formula, symmetry, functional, calculated band gap [eV], measured
chalcopyrite LiGaTe₂, I4̄2d, an optimally tuned hybrid with spin-orbit coupling, 2.7, band gap = 2.31 eV (chalcopyrite)
Cu₃Ge₃Si₅As₉, P2, r²SCAN, 0.0, -
RaAl₂Te₄, Fddd, r²SCAN+rVV10, 2.1, -
BaCuP₇, P2₁, HSE06, 2.0, -